α-GaN, Ru at an interstitial site, charge +1, spin 1/2, about Cs symmetry, nucleus: Ga with 4 N at 1.90 to 1.94 Å, 4.2 Å from the atom with the most spin; PBEsol on HSE06 geometries (remark: this charge is never the stable one; the isotropic part lacks core polarization); isotropic ⁶⁹Ga hyperfine coupling a 271 MHz; axial ⁶⁹Ga hyperfine coupling b (A∥ = a + 2b) 11.7 MHz
hydroxylated α-Al2O3(0001) slab carrying 15.3 bridging OH groups per square nanometer of surface, adsorbed product of the step Cr(CO)6 → Cr(CO)5* + CO, coverage 0.73 per nm²; r2SCAN on r2SCAN+rVV10 geometries (remark: the product may have lower forms); shift of the vacuum level by the adsorbate (relative to the adsorbate-free surface) 1.10 eV